First-principles data

Task: estimate the DFT-r2SCAN result for trigonal Ac₃NpP₂N₈ [P3̄m1].
Answer: E_form -1.37 eV/atom

Q: What does DFT-r2SCAN give for monoclinic Ta₅Mo₃ intermetallic [P2/m]?
A: The E_form is -0.17 eV/atom.

Q: What does r2SCAN+rVV10 give for triclinic C₁₈H₁₅F₃O₂S₂ [P1̄]?
A: The E_form is -0.28 eV/atom.

Q: What does r2SCAN+rVV10 give for monoclinic C₅H₈S₂ [P2₁/c]?
A: The E_form is 0.01 eV/atom.